DFT results

Q: What does r²SCAN+U+rVV10 give for Cu5IrCl12 (space group C2/m)?
A: The magnetic moment is 0.22 μB/atom.

Q: What does r2SCAN give for the 193Ir Mössbauer parameters of Cr4CoIr3 (space group I4/mmm, No. 139)?
A: The mean isomer shift δ with respect to metallic iridium is 1.35 mm/s.

Task: estimate the r2SCAN result for Y3HfIr4 (space group P4/mmm, No. 123).
Answer: shear modulus 48.9 GPa, modulus of elasticity in tension 133 GPa, Poisson's ratio (μ) 0.36, density 13.1 g/cm3, hydrostatic bulk modulus 154 GPa and universal anisotropy factor AU 0.35

Q: What does r2SCAN give for Hf3Fe2Rh (space group P4/mmm, No. 123)?
A: The principal component of the electric field gradient at the iron site is 1.18 ×10²¹ V/m², the electric field gradient asymmetry η at the iron nucleus is 0.00, the principal component of the electric field gradient at the rhodium site is -3.95 ×10²¹ V/m² and the electric field gradient asymmetry η at the rhodium nucleus is 0.00.

Q: What does r²SCAN+U+rVV10 give for AgFe2Br6Cl2 (space group P-1, No. 2)?
A: The valence-band hole effective mass at an angle of 13° to a is 1.7 m0, the effective mass of holes at 12° to the ac-plane normal is 4.9 m0 and the mh* (∥ c) is 39 m0.

Task: estimate the r²SCAN+rVV10 shifted to the HSE06 gap result for RbEu2Br5 (space group I4/mcm).
Answer: refractive index at 589 nm (E ⊥ c) 1.89 and index of refraction along c at a wavelength of 589 nm 1.82

Q: What does HSE06 give for Sr2CaBiP (space group P4/mmm, No. 123)?
A: The calculated VBM–CBM gap is 0.31 eV.

Task: estimate the r²SCAN+rVV10 result for RbCaBr2Cl (space group P4/mbm, No. 127).
Answer: bulk/shear modulus ratio 2.17, vl 3.58 km s⁻¹, transverse speed of sound 1.91 km s⁻¹, Debye velocity 2.14 km s⁻¹, θ_Debye 198 K and minimum lattice thermal conductivity 0.40 W/m·K

Task: estimate the r2SCAN result for Hf2AgC (space group Cmcm, No. 63).
Answer: mean Hf Bader volume 14.2 Å³, mean Ag Bader volume 22.5 Å³ and mean C Bader volume 13.9 Å³

Q: What does r2SCAN give for SrPo(BO3)2 (space group R-3)?
A: The cell volume per atom is 13.2 Å^3/atom.

Q: What does r²SCAN+SOC give for ordered Mg0.5Hg0.5S (space group P3m1, No. 156)?
A: The r2SCAN+SOC band gap is 1.13 eV.

Task: estimate the r2SCAN result for Fe2IrPt9 (space group P4/mmm, No. 123).
Answer: C11 353 GPa, C12 220 GPa, C13 214 GPa, C33 354 GPa, C44 110 GPa and C66 113 GPa